compound & space group & system & theory & remark & result \\
\hline
TiZrSrBaO$_{6}$ & Pmm2, No. 25 & - & DFT-PBE & doubtful & hole effective mass (harmonic mean over directions) 1.339 mₑ \\
Ge$_{2}$SnSiO$_{8}$ & Pmmm, No. 47 & - & DFT-PBEsol & - & hole effective mass (harmonic mean over directions) 1.430 mₑ; modulus of rigidity (Hill average) 127.1 GPa; VRH-averaged elastic modulus E 322.5 GPa; highest Gamma-point phonon wavenumber of the calculated cell 861.7 cm^-1; E$_{mix}$ (ref. GeSiO$_{4}$ and GeSnO$_{4}$, both Pmmm) 30.31 meV/atom \\
WSSe & P$\bar{3}$m1, No. 164 & 2D sheet, 4 ML & r²SCAN+D3(BJ) & - & hole effective mass (harmonic mean over directions) 0.685 mₑ \\
AlGaIn3P5 & Cm & - & DFT (LDA) & - & hole effective mass (harmonic mean over directions) 0.381 mₑ; E$_{mix}$ (ref. In$_{3}$Al$_{2}$P$_{5}$ and In$_{3}$Ga$_{2}$P$_{5}$, both Imm2) 0.578 meV/atom \\
Ga$_{5}$InTe$_{5}$Se & Cm, No. 8 & - & PBE+D3(BJ) & - & hole effective mass (harmonic mean over directions) 0.335 mₑ \\
Li$_{3}$NaS$_{6}$ & Cm, No. 8 & - & DFT-PBEsol & - & hole effective mass (harmonic mean over directions) 1.463 mₑ \\
boron nitride & P$\bar{6}$m2, No. 187 & 2D sheet, 4 ML & rev-vdW-DF2 & - & hole effective mass (harmonic mean over directions) 0.927 mₑ \\
Sn$_{2}$GeSi$_{5}$ & P1, No. 1 & - & SCAN & - & hole effective mass (harmonic mean over directions) 0.145 mₑ \\